Simulation summary

At the r²SCAN level, InGaAlSb3 (P3m1) shows an elastic stiffness constant C33 of 102.4 GPa, an elastic stiffness constant C44 of 25.56 GPa, a νH of 0.261, a Vickers hardness (empirical model) of 4.383 GPa, a longitudinal wave velocity of the polycrystalline aggregate of 4.172 km/s and an aggregate shear-wave velocity VS of 2.372 km/s.

According to PET-OMAD-S (machine-learned potential), AlB5N4P2 (Cm) (remark: doubtful: it includes the strain energy of another functional's geometry) has a formation energy of -0.47 eV atom⁻¹.

At the PET-MAD-S 1.6 (machine-learned potential) level, W4Mo3 (Fmm2) shows a GH of 113.8 GPa, a modulus of elasticity (Hill average) of 289.2 GPa, a νH of 0.270, a longitudinal wave velocity of the polycrystalline aggregate of 4.865 km/s, an aggregate shear-wave velocity VS of 2.730 km/s and a θD from the mean sound velocity of 359.8 K.

At the PBE+D3(BJ) level, TaMoS4 (P-6m2) (+1% biaxial strain in the (0001) plane) shows a mean density of states in a window of roughly ±0.2 eV centred on EF of 0.392 states/eV per atom, a strain energy of 2.954 meV atom⁻¹ and a mean biaxial stress (tension positive) of 2.627 GPa.

At the optB88-vdW level, Au2In (P63/mmc) (on the lattice of Cu2In) shows a mean density of states in a window of roughly ±0.2 eV centred on EF of 0.169 states/eV per atom.

At the PBE+D3 level, Ag5CuSn2 (Pm) shows an average volume per atom of 18.1 Å³ per atom.

According to GGA-PBE, ZrMoTi2O8 (C222) (remark: doubtful) has a maximum spin magnetic moment on a single atom of 1.309 μB.

According to DFT-LDA, CrNbC (P2/m) has a mean Cr-site bond distance (CN = 3) of 1.961 Å.

According to BLYP, a sheet of ZrSnS2Se2 has a work function φ of 5.77 eV.

According to r²SCAN, Ru2CoNiAl4 (Cmmm) (-2% biaxial strain in the (001) plane) has a distance from aluminum to the furthest atom in its first coordination sphere of 2.998 Å and a perpendicular strain ε⊥ along the (001) normal of 1.787 %.

According to GGA-PBEsol, Na2InSn (F-43m) has a formation energy of -0.14 eV atom⁻¹.

At the GGA-PBE level, CuFeCl4 (Cmmm) shows a formation energy of -0.71 eV atom⁻¹.